Relaxed structures from a DFT study of these cases:
- MoO2Cl2 adsorbed on a full inhibitor layer of butanethiol (bound by BuSH → C4H9S* + ½ H2; 5.7 per nm²) on Ru(0001), with a quarter layer of O in hcp hollows (2×2)
- the reaction MoO2Cl2 → MoO2Cl* + Cl* at a full inhibitor layer of butanethiol (bound by BuSH → C4H9S* + ½ H2; 5.7 per nm²) on Ru(0001), with a quarter layer of O in hcp hollows (2×2)
- the reaction [C4H9S]* + MoO2Cl2 → Cl* + [C4H9S]MoO2Cl at a full inhibitor layer of butanethiol (bound by BuSH → C4H9S* + ½ H2; 5.7 per nm²) on Ru(0001), with a quarter layer of O in hcp hollows (2×2)
- MoO2Cl2 adsorbed on a full inhibitor layer of butanethiol (bound by BuSH → C4H9S* + ½ H2; 5.7 per nm²), less one molecule per cell, on Ru(0001), with a quarter layer of O in hcp hollows (2×2)
- the reaction [C4H9S]* + MoO2Cl2 → Cl* + [C4H9S]MoO2Cl at a full inhibitor layer of butanethiol (bound by BuSH → C4H9S* + ½ H2; 5.7 per nm²), less one molecule per cell, on Ru(0001), with a quarter layer of O in hcp hollows (2×2)

They can include metastable forms and reference structures, such as a clean host or a free molecule. Learned potentials proposed many of the starting structures, and made any amorphous part.

A slab (C40Cl2H90MoO9Ru112S10), relaxed in r2SCAN+rVV10 with the first 56 atoms held:
264
Lattice="14.2712 0 0 -7.1356 12.3592 0 0 0 30" pbc="T T F"
Ru 4.077 0.589 6
Ru 11.213 0.589 6
Ru -0.51 1.471 6
Ru 6.626 1.471 6
Ru 2.039 2.354 6
Ru 9.174 2.354 6
Ru 4.587 3.237 6
Ru 11.723 3.237 6
Ru 0 4.12 6
Ru 7.136 4.12 6
Ru 2.548 5.003 6
Ru 9.684 5.003 6
Ru -2.039 5.885 6
Ru 5.097 5.885 6
Ru 0.51 6.768 6
Ru 7.645 6.768 6
Ru -4.078 7.651 6
Ru 3.058 7.651 6
Ru -1.529 8.534 6
Ru 5.607 8.534 6
Ru 1.019 9.417 6
Ru 8.155 9.417 6
Ru -3.568 10.299 6
Ru 3.568 10.299 6
Ru -1.019 11.182 6
Ru 6.116 11.182 6
Ru -5.606 12.065 6
Ru 1.529 12.065 6
Ru 5.606 0.294 8.126
Ru 12.742 0.294 8.126
Ru 1.019 1.177 8.126
Ru 8.155 1.177 8.126
Ru 3.568 2.06 8.126
Ru 10.703 2.06 8.126
Ru -1.019 2.943 8.126
Ru 6.116 2.943 8.126
Ru 1.529 3.826 8.126
Ru 8.665 3.826 8.126
Ru 4.078 4.708 8.126
Ru 11.213 4.708 8.126
Ru -0.51 5.591 8.126
Ru 6.626 5.591 8.126
Ru 2.039 6.474 8.126
Ru 9.174 6.474 8.126
Ru -2.549 7.357 8.126
Ru 4.587 7.357 8.126
Ru 0 8.239 8.126
Ru 7.136 8.239 8.126
Ru -4.587 9.122 8.126
Ru 2.548 9.122 8.126
Ru -2.039 10.005 8.126
Ru 5.097 10.005 8.126
Ru 0.51 10.888 8.126
Ru 7.645 10.888 8.126
Ru -4.077 11.771 8.126
Ru 3.058 11.771 8.126
Ru 4.096 0.585 10.226
Ru 11.226 0.601 10.24
Ru 6.654 1.45 10.243
Ru 9.164 2.335 10.236
Ru 4.561 3.231 10.248
Ru 11.738 3.222 10.223
Ru -0.009 4.134 10.232
Ru 7.16 4.142 10.23
Ru 9.669 5.033 10.242
Ru -2.023 5.916 10.219
Ru 5.106 5.869 10.246
Ru 0.501 6.798 10.25
Ru -1.498 8.519 10.239
Ru -3.588 10.319 10.237
Ru -0.996 11.21 10.224
Ru 6.118 11.186 10.232
Ru 1.514 12.098 10.25
Ru -0.531 1.485 10.262
Ru 2.054 2.364 10.284
Ru 2.554 4.989 10.256
Ru 7.666 6.746 10.255
Ru -4.093 7.634 10.252
Ru 3.062 7.665 10.26
Ru 5.595 8.538 10.263
Ru 1.004 9.405 10.255
Ru 8.155 9.431 10.255
Ru 3.585 10.284 10.253
Ru -5.593 12.052 10.286
Ru 5.687 0.226 12.328
Ru 0.995 1.196 12.325
Ru 10.774 2.074 12.295
Ru 6.152 2.91 12.28
Ru 8.628 3.876 12.31
Ru 4.045 4.655 12.308
Ru 11.206 4.714 12.263
Ru -0.595 5.698 12.312
Ru 2 6.497 12.31
Ru -2.482 7.323 12.31
Ru 7.176 8.187 12.313
Ru -4.576 9.176 12.323
Ru 5.054 9.932 12.345
Ru -2.013 9.985 12.265
Ru 0.457 10.971 12.315
Ru 3.026 11.809 12.294
Ru 12.686 0.356 12.386
Ru 3.553 2.124 12.413
Ru -1.089 2.878 12.374
Ru 1.619 3.83 12.386
Ru 6.725 5.499 12.351
Ru 4.585 7.398 12.373
Ru 2.629 9.151 12.37
Ru 7.722 10.874 12.402
Ru -4.108 11.7 12.371
Ru 9.143 6.356 12.742
Ru 8.1 1.087 12.774
Ru -0.102 8.191 12.755
O -0.073 4.204 13.419
O 4.14 0.532 13.49
O 9.322 2.503 13.54
O 5.101 5.798 13.464
O -3.951 7.77 13.547
O 1.103 9.587 13.543
O 6.077 11.134 13.479
S -0.483 1.467 14.22
S 4.126 8.815 14.216
S 0.92 6.711 14.346
S 7.527 7.115 14.335
S -5.098 10.738 14.261
S 6.527 1.994 14.37
S 2.669 3.106 14.379
S 10.329 4.975 14.383
S -1.628 9.165 14.399
S 2.149 12.096 14.432
H 3.43 5.292 15.1
H -1.116 11.384 15.181
H 10.185 1.799 15.347
H -0.437 3.595 15.329
H 4.695 4.073 15.279
H 1.915 0.512 15.381
H 11.353 0.481 15.358
H 7.109 4.084 15.425
C 3.634 4.275 15.437
H -1.861 5.652 15.362
H 4.835 10.749 15.433
H 8.437 2.932 15.549
H -3.029 6.966 15.467
H 6.041 9.463 15.483
C 10.313 0.74 15.579
C 7.357 3.04 15.645
C -2.904 5.891 15.596
H 1.531 8.708 15.584
C 4.98 9.684 15.617
H 0.192 10.278 15.588
C -0.893 10.385 15.57
C -0.783 2.612 15.652
H 9.407 7.747 15.745
C -4.767 11.917 15.653
H -3.681 12.046 15.653
H 12.401 2.635 15.772
C 1.573 7.638 15.793
C 8.325 7.86 15.823
H 8.103 8.927 15.784
H 2.621 7.346 15.878
H 1.011 2.148 16.702
H -0.28 7.443 16.847
H -2.613 10.133 16.844
C -0.064 2.164 16.904
C 3.234 4.088 16.89
C -1.52 10.162 16.938
H -6.382 11.287 16.921
C 9.96 0.436 17.027
C 6.847 2.586 17.001
H 2.155 4.25 16.996
H 11.1 4.32 17.034
C 10.967 5.407 16.982
H 7.885 6.12 16.997
C 0.78 7.231 17.02
C 4.452 9.252 16.965
H 3.387 9.492 17.044
C -5.287 11.353 16.958
H 7.007 1.508 17.099
H 5.762 2.73 17.06
H 9.897 5.581 17.137
H 0.852 6.143 17.145
C 7.736 7.203 17.058
H 6.649 7.353 17.069
H 4.536 8.164 17.073
H -4.918 10.33 17.09
H 8.908 0.673 17.214
H -0.351 1.142 17.18
H 3.426 3.054 17.205
H 2.936 11.724 17.233
H -1.225 9.18 17.323
H 3.814 6.08 17.437
H -1.532 12.2 17.613
H 11.895 1.015 17.744
H 10.715 2.307 17.744
H 5.064 4.885 17.704
H -0.021 4.128 17.764
C 3.985 5.059 17.797
C -1.13 11.237 17.947
H 1.951 0.861 18.026
C 10.847 1.242 17.969
H -1.446 5.864 17.95
H -2.624 7.152 18.044
H 6.279 9.677 18.013
H 5.153 11.018 17.978
H -0.04 11.347 17.97
C -0.358 3.125 18.053
H 8.606 3.158 18.1
H 7.351 4.379 18.075
C -2.509 6.062 18.103
C 5.217 9.93 18.098
H -1.441 3.201 18.186
C 7.521 3.301 18.165
H 1.185 9.006 18.182
C -4.856 12.188 18.16
H -3.763 12.221 18.199
H 9.423 7.597 18.338
C 1.257 7.918 18.294
H 2.32 7.7 18.447
C 8.337 7.737 18.355
H 8.176 8.818 18.41
H 1.378 2.697 19.286
C 3.558 4.951 19.253
H -2.707 10.697 19.341
C -1.635 10.907 19.346
C 10.577 0.988 19.443
C 0.289 2.723 19.369
H 2.494 5.177 19.365
H -0.582 7.773 19.439
H -6.505 11.604 19.442
C 7.005 2.804 19.507
C -2.93 5.562 19.478
C 0.467 7.479 19.519
C 4.687 9.526 19.466
C -5.412 11.639 19.467
H 7.161 1.728 19.617
H 5.932 2.991 19.604
H 3.722 3.942 19.638
H 11.473 4.48 19.558
H 7.945 5.996 19.591
H 0.491 6.391 19.635
C 7.739 7.069 19.585
H 6.653 7.193 19.604
H 4.733 8.441 19.597
H 3.643 9.825 19.583
H 9.539 1.215 19.699
H -0.045 1.731 19.683
H 10.287 5.776 19.671
H -1.13 10.023 19.738
H -5.056 10.622 19.651
H 3.625 12.301 19.696
H 4.115 5.643 19.889
H -1.461 11.731 20.042
H 11.22 1.603 20.077
O 1.472 10.709 20.121
H 0.034 3.427 20.164
H 7.505 3.291 20.346
H -2.343 6.029 20.271
H 5.262 9.983 20.273
H -5.116 12.253 20.319
H 0.868 7.924 20.431
H 8.139 7.491 20.508
Mo 1.265 11.196 21.731
O 7.697 0.371 21.79
Cl -0.037 9.694 22.825
Cl 3.285 11.22 22.762

A slab (C40Cl2H90MoO9Ru112S10), relaxed in r2SCAN+rVV10 with the first 56 atoms held:
264
Lattice="14.2712 0 0 -7.1356 12.3592 0 0 0 30" pbc="T T F"
Ru 4.077 0.589 6
Ru 11.213 0.589 6
Ru -0.51 1.471 6
Ru 6.626 1.471 6
Ru 2.039 2.354 6
Ru 9.174 2.354 6
Ru 4.587 3.237 6
Ru 11.723 3.237 6
Ru 0 4.12 6
Ru 7.136 4.12 6
Ru 2.548 5.003 6
Ru 9.684 5.003 6
Ru -2.039 5.885 6
Ru 5.097 5.885 6
Ru 0.51 6.768 6
Ru 7.645 6.768 6
Ru -4.078 7.651 6
Ru 3.058 7.651 6
Ru -1.529 8.534 6
Ru 5.607 8.534 6
Ru 1.019 9.417 6
Ru 8.155 9.417 6
Ru -3.568 10.299 6
Ru 3.568 10.299 6
Ru -1.019 11.182 6
Ru 6.116 11.182 6
Ru -5.606 12.065 6
Ru 1.529 12.065 6
Ru 5.606 0.294 8.126
Ru 12.742 0.294 8.126
Ru 1.019 1.177 8.126
Ru 8.155 1.177 8.126
Ru 3.568 2.06 8.126
Ru 10.703 2.06 8.126
Ru -1.019 2.943 8.126
Ru 6.116 2.943 8.126
Ru 1.529 3.826 8.126
Ru 8.665 3.826 8.126
Ru 4.078 4.708 8.126
Ru 11.213 4.708 8.126
Ru -0.51 5.591 8.126
Ru 6.626 5.591 8.126
Ru 2.039 6.474 8.126
Ru 9.174 6.474 8.126
Ru -2.549 7.357 8.126
Ru 4.587 7.357 8.126
Ru 0 8.239 8.126
Ru 7.136 8.239 8.126
Ru -4.587 9.122 8.126
Ru 2.548 9.122 8.126
Ru -2.039 10.005 8.126
Ru 5.097 10.005 8.126
Ru 0.51 10.888 8.126
Ru 7.645 10.888 8.126
Ru -4.077 11.771 8.126
Ru 3.058 11.771 8.126
Ru 4.096 0.586 10.227
Ru 11.226 0.601 10.24
Ru 6.654 1.45 10.243
Ru 9.164 2.335 10.235
Ru 4.56 3.231 10.249
Ru 11.74 3.222 10.223
Ru -0.009 4.134 10.233
Ru 7.16 4.142 10.229
Ru 9.669 5.033 10.242
Ru -2.023 5.917 10.219
Ru 5.106 5.87 10.246
Ru 0.502 6.8 10.249
Ru -1.498 8.519 10.239
Ru -3.588 10.318 10.237
Ru -0.996 11.209 10.224
Ru 6.119 11.186 10.231
Ru -0.531 1.485 10.262
Ru 2.053 2.364 10.284
Ru 2.554 4.989 10.256
Ru 7.666 6.745 10.254
Ru -4.093 7.634 10.253
Ru 3.062 7.664 10.259
Ru 5.595 8.538 10.262
Ru 1.003 9.406 10.255
Ru 8.155 9.43 10.256
Ru 3.585 10.284 10.253
Ru -5.593 12.052 10.285
Ru 1.514 12.099 10.25
Ru 5.687 0.226 12.328
Ru 0.996 1.196 12.326
Ru 10.774 2.073 12.295
Ru 6.152 2.909 12.28
Ru 8.629 3.876 12.308
Ru 4.045 4.656 12.308
Ru 11.206 4.714 12.262
Ru 6.726 5.5 12.349
Ru -0.595 5.698 12.311
Ru 2 6.497 12.31
Ru -2.479 7.322 12.311
Ru 7.177 8.186 12.312
Ru -4.575 9.176 12.325
Ru 5.055 9.932 12.344
Ru -2.013 9.983 12.266
Ru 0.456 10.973 12.317
Ru 3.025 11.809 12.296
Ru 12.686 0.357 12.386
Ru 3.553 2.125 12.415
Ru -1.089 2.878 12.376
Ru 1.62 3.83 12.388
Ru 4.585 7.398 12.373
Ru 2.628 9.151 12.369
Ru 7.722 10.874 12.401
Ru -4.109 11.701 12.37
Ru 9.144 6.355 12.746
Ru 8.099 1.088 12.773
Ru -0.101 8.19 12.756
O -0.073 4.206 13.42
O 4.141 0.531 13.491
O 9.323 2.503 13.539
O 5.101 5.799 13.464
O -3.949 7.769 13.548
O 1.103 9.589 13.542
O 6.077 11.134 13.478
S -0.479 1.466 14.22
S 4.127 8.816 14.214
S 0.924 6.713 14.348
S 7.529 7.114 14.335
S -5.099 10.734 14.258
S 6.526 2 14.369
S 2.67 3.106 14.381
S 10.332 4.974 14.383
S -1.626 9.166 14.401
S 2.15 12.099 14.436
H 3.428 5.293 15.1
H -1.113 11.384 15.184
H 11.355 0.494 15.347
H -0.426 3.594 15.329
H 4.698 4.078 15.269
H 1.921 0.505 15.381
H 10.178 1.802 15.357
H 7.092 4.092 15.428
C 3.638 4.276 15.435
H -1.856 5.643 15.361
H 4.838 10.749 15.43
H 8.438 2.959 15.53
H -3.018 6.962 15.467
H 6.046 9.466 15.473
C 10.316 0.743 15.581
C 7.358 3.051 15.639
C -2.897 5.886 15.596
H 1.537 8.711 15.585
C 4.985 9.684 15.612
H 0.197 10.278 15.583
C -0.887 10.385 15.571
H -3.673 12.04 15.643
C -0.768 2.611 15.654
H 9.41 7.734 15.745
C -4.759 11.91 15.65
H 12.417 2.632 15.782
C 1.58 7.641 15.794
C 8.329 7.855 15.824
H 8.115 8.924 15.788
H 2.629 7.351 15.878
H 1.034 2.152 16.693
H -0.272 7.434 16.846
C -0.04 2.164 16.902
C 3.251 4.087 16.89
H -2.599 10.14 16.859
C -1.505 10.161 16.944
H -6.367 11.279 16.928
C 9.983 0.43 17.032
C 6.871 2.58 16.998
H 2.172 4.247 17.006
H 11.099 4.314 17.031
C 10.972 5.402 16.981
H 7.88 6.117 16.997
C 0.79 7.233 17.022
C 4.463 9.249 16.96
H 3.399 9.493 17.046
C -5.271 11.345 16.958
H 7.038 1.501 17.08
H 5.786 2.718 17.076
H 9.902 5.581 17.135
C 7.739 7.201 17.06
H 6.654 7.358 17.075
H 4.543 8.161 17.065
H -4.901 10.321 17.085
H 8.934 0.665 17.237
H -0.321 1.141 17.179
H 3.448 3.054 17.204
H 0.871 6.147 17.153
H 2.963 11.717 17.232
H -1.214 9.178 17.325
H 3.827 6.081 17.435
H -1.495 12.2 17.617
H 11.929 1.001 17.726
H 10.757 2.299 17.736
H 5.087 4.892 17.682
H -0.006 4.128 17.759
C 4.009 5.06 17.79
H 1.978 0.852 18.025
C 10.885 1.234 17.963
H -1.44 5.848 17.952
H -2.613 7.14 18.049
H 6.296 9.658 18.003
H 5.183 11.01 17.969
C -1.099 11.234 17.95
H -0.007 11.334 17.963
C -0.332 3.124 18.053
H 8.647 3.149 18.071
H 7.383 4.36 18.091
C -2.502 6.05 18.104
C 5.237 9.921 18.09
H -1.414 3.19 18.197
C 7.562 3.283 18.159
H 1.171 9.018 18.178
C -4.831 12.179 18.157
H -3.738 12.208 18.189
H 9.435 7.578 18.332
C 1.254 7.932 18.295
C 8.351 7.73 18.354
H 8.201 8.812 18.409
H 2.318 7.724 18.455
H 1.422 2.711 19.267
C 3.601 4.946 19.252
C 10.635 0.992 19.443
C 0.334 2.729 19.362
H 2.539 5.169 19.379
H -0.597 7.753 19.414
H -2.669 10.711 19.359
C -1.594 10.911 19.354
C 7.076 2.758 19.502
C -2.927 5.547 19.477
C 0.458 7.488 19.515
C 4.704 9.525 19.46
H -6.474 11.604 19.451
C -5.38 11.631 19.467
H 7.236 1.68 19.579
H 6.006 2.941 19.628
H 3.773 3.936 19.631
H 11.466 4.463 19.551
H 7.931 5.991 19.585
H 0.508 6.403 19.645
C 7.753 7.069 19.588
H 6.672 7.223 19.625
H 4.733 8.439 19.59
H 3.666 9.841 19.578
H -5.031 10.611 19.647
H 9.602 1.223 19.712
H 0.011 1.735 19.682
H 10.293 5.77 19.673
H -1.093 10.025 19.748
H 3.68 12.306 19.705
H 4.165 5.637 19.882
H -1.408 11.736 20.045
H 11.29 1.612 20.06
O 1.485 10.806 20.129
H 0.083 3.433 20.159
H 7.597 3.229 20.338
H -2.334 6.003 20.273
H 5.288 9.972 20.265
H -5.073 12.241 20.318
H 0.827 7.954 20.429
H 8.179 7.474 20.507
Mo 1.317 10.924 21.812
Cl 7.631 0.601 22.391
O 0.298 9.702 22.373
Cl 3.362 10.733 22.773

A slab (C40H90O7Ru112S10), relaxed in r2SCAN+rVV10 with the first 56 atoms held:
259
Lattice="14.2712 0 0 -7.1356 12.3592 0 0 0 27.5" pbc="T T F"
Ru 4.077 0.589 6
Ru 11.213 0.589 6
Ru -0.51 1.471 6
Ru 6.626 1.471 6
Ru 2.039 2.354 6
Ru 9.174 2.354 6
Ru 4.587 3.237 6
Ru 11.723 3.237 6
Ru 0 4.12 6
Ru 7.136 4.12 6
Ru 2.548 5.003 6
Ru 9.684 5.003 6
Ru -2.039 5.885 6
Ru 5.097 5.885 6
Ru 0.51 6.768 6
Ru 7.645 6.768 6
Ru -4.078 7.651 6
Ru 3.058 7.651 6
Ru -1.529 8.534 6
Ru 5.607 8.534 6
Ru 1.019 9.417 6
Ru 8.155 9.417 6
Ru -3.568 10.299 6
Ru 3.568 10.299 6
Ru -1.019 11.182 6
Ru 6.116 11.182 6
Ru -5.606 12.065 6
Ru 1.529 12.065 6
Ru 5.606 0.294 8.126
Ru 12.742 0.294 8.126
Ru 1.019 1.177 8.126
Ru 8.155 1.177 8.126
Ru 3.568 2.06 8.126
Ru 10.703 2.06 8.126
Ru -1.019 2.943 8.126
Ru 6.116 2.943 8.126
Ru 1.529 3.826 8.126
Ru 8.665 3.826 8.126
Ru 4.078 4.708 8.126
Ru 11.213 4.708 8.126
Ru -0.51 5.591 8.126
Ru 6.626 5.591 8.126
Ru 2.039 6.474 8.126
Ru 9.174 6.474 8.126
Ru -2.549 7.357 8.126
Ru 4.587 7.357 8.126
Ru 0 8.239 8.126
Ru 7.136 8.239 8.126
Ru -4.587 9.122 8.126
Ru 2.548 9.122 8.126
Ru -2.039 10.005 8.126
Ru 5.097 10.005 8.126
Ru 0.51 10.888 8.126
Ru 7.645 10.888 8.126
Ru -4.077 11.771 8.126
Ru 3.058 11.771 8.126
Ru 4.096 0.583 10.232
Ru 11.228 0.599 10.243
Ru 6.652 1.45 10.248
Ru 9.166 2.335 10.234
Ru 11.741 3.222 10.227
Ru -0.009 4.135 10.22
Ru 7.154 4.143 10.229
Ru 9.671 5.033 10.239
Ru -2.021 5.92 10.217
Ru -4.085 7.63 10.236
Ru -1.498 8.519 10.237
Ru 8.153 9.434 10.239
Ru -3.578 10.322 10.227
Ru -0.991 11.212 10.225
Ru 6.121 11.183 10.223
Ru -0.534 1.478 10.259
Ru 2.043 2.361 10.28
Ru 4.564 3.243 10.26
Ru 2.562 4.988 10.269
Ru 5.111 5.876 10.251
Ru 7.67 6.742 10.257
Ru 0.503 6.796 10.253
Ru 3.064 7.666 10.263
Ru 5.601 8.542 10.258
Ru 1.006 9.408 10.255
Ru 3.584 10.286 10.262
Ru -5.593 12.044 10.294
Ru 1.517 12.096 10.253
Ru 5.685 0.224 12.334
Ru 0.992 1.183 12.322
Ru 10.769 2.078 12.296
Ru 6.151 2.908 12.282
Ru 8.632 3.88 12.302
Ru 11.204 4.722 12.262
Ru -0.585 5.671 12.314
Ru 1.996 6.499 12.314
Ru -2.462 7.317 12.315
Ru 7.193 8.192 12.316
Ru -4.565 9.138 12.266
Ru 5.073 9.937 12.342
Ru -2.009 9.984 12.263
Ru 0.461 10.973 12.329
Ru 3.028 11.821 12.308
Ru 12.689 0.35 12.39
Ru 3.535 2.073 12.387
Ru -1.082 2.897 12.369
Ru 1.616 3.811 12.36
Ru 4.038 4.674 12.39
Ru 6.732 5.507 12.352
Ru 4.604 7.398 12.359
Ru 2.649 9.146 12.387
Ru 7.747 10.849 12.402
Ru -4.101 11.681 12.396
Ru -0.091 8.183 12.747
Ru 8.08 1.11 12.776
Ru 9.137 6.359 12.76
O 4.147 0.529 13.515
O 9.33 2.511 13.549
O -0.03 4.181 13.46
O 5.155 5.857 13.484
O -3.938 7.785 13.538
O 1.108 9.568 13.543
O 6.116 11.128 13.479
S -0.653 1.524 14.198
S 3.076 3.501 14.207
S 4.126 8.872 14.227
S 0.91 6.713 14.346
S -5.125 10.791 14.289
S 6.548 2.061 14.402
S 10.367 4.988 14.395
S 7.572 7.189 14.393
S -1.637 9.152 14.383
S 2.049 12.077 14.401
H 7.793 4.095 14.865
H 1.971 0.679 15.169
H 4.555 10.998 15.234
H -1.823 5.731 15.346
H -1.003 11.28 15.337
H 9.894 1.803 15.429
H -4.886 8.489 15.399
H 11.904 2.596 15.496
C 7.385 3.295 15.481
H 1.361 4.494 15.544
H -3.044 6.995 15.479
H -0.828 3.469 15.58
C -2.87 5.925 15.597
H 1.74 8.604 15.616
H 5.835 9.835 15.57
C 4.755 9.983 15.575
H 0.259 10.075 15.575
C -0.818 10.24 15.623
C -5.385 12.059 15.594
C 9.875 0.761 15.749
C -1.293 2.483 15.656
H 1.422 2.731 15.715
C 2.025 3.642 15.716
H 2.726 7.146 15.793
C 1.702 7.53 15.793
C 8.613 7.823 15.776
H -6.45 12.01 15.84
H 10.905 0.432 15.906
H 5.595 4.375 15.939
H 8.219 2.804 15.981
H 9.092 6.918 16.147
C 6.389 3.851 16.481
H -3.469 11.982 16.534
H 7.613 9.517 16.649
H 7.965 0.751 16.713
H 3.042 9.797 16.845
C -4.508 11.746 16.789
C -0.948 1.771 16.948
H 3.468 4.687 16.918
H 7.562 5.597 16.855
C 7.805 8.465 16.891
C 4.128 9.681 16.916
C 9.009 0.55 16.982
H 12.87 0.774 16.954
H 0.131 1.604 16.989
H 3.579 2.942 17.021
H 5.915 3.035 17.041
C 2.866 3.773 16.969
H 11.26 4.349 17.047
C 11.039 5.418 16.987
H 0.647 6.107 17.003
H 6.826 7.98 16.996
C -1.394 9.894 16.99
H -4.549 10.673 17.005
H 9.957 5.497 17.14
C 0.974 7.151 17.073
H -1.49 8.807 17.075
H -2.411 10.278 17.076
H 0.06 7.739 17.164
H 4.317 8.638 17.197
H 1.904 11.855 17.28
C 7.077 4.813 17.444
H 4.441 11.646 17.714
H 2.24 1.234 17.793
H 9.52 2.464 17.826
H 5.328 5.999 17.93
C 2.196 0.168 18.022
H 7.876 4.285 17.979
H -1.437 6.032 18.006
H -2.715 7.228 18.017
H 0.473 10.012 18.043
C 4.658 10.613 18.001
C -2.519 6.155 18.113
H -4.697 8.759 18.092
C -0.546 10.408 18.147
H 5.749 10.532 18.052
H -0.454 11.497 18.081
C 9.405 1.427 18.165
C -1.381 2.537 18.193
H 11.812 2.699 18.159
H 1.357 2.906 18.228
H -0.924 3.532 18.186
C 1.999 3.788 18.224
H 1.321 4.642 18.182
H 2.733 6.706 18.226
C 8.558 8.366 18.218
H -5.99 12.301 18.236
C 1.836 7.33 18.321
C 6.117 5.44 18.444
H 2.194 8.361 18.369
H 10.388 1.116 18.536
H 8.679 7.306 18.468
H 7.407 1.709 18.954
H 4.092 0.129 19.068
H 5.636 4.674 19.056
H 6.63 6.131 19.116
H 7.803 10.164 19.167
C -4.093 12.239 19.25
C 8.389 1.371 19.298
H 2.963 10.482 19.347
C 7.862 9.09 19.361
C 4.047 10.334 19.367
H 12.806 0.805 19.495
C -1.022 1.805 19.48
C 2.807 3.831 19.512
C -2.961 5.676 19.49
H 6.84 8.724 19.493
H -1.329 8.943 19.54
C -1.119 10.014 19.502
H -4.145 11.181 19.517
H 0.06 1.683 19.583
H 3.517 3 19.555
H 11.508 4.609 19.619
H 3.378 4.759 19.59
H 10.236 5.829 19.629
H 0.731 5.976 19.626
C 1.106 7.002 19.617
H 8.274 0.35 19.672
H 4.234 9.303 19.68
H -2.059 10.53 19.696
H 0.25 7.662 19.757
H 2.706 0.459 20.113
H 8.686 2.003 20.137
H 4.458 10.995 20.134
H -2.442 6.211 20.288
H 8.392 8.952 20.306
H -0.434 10.251 20.319
H 12.891 2.343 20.36
H 2.16 3.766 20.389
H 1.762 7.122 20.481
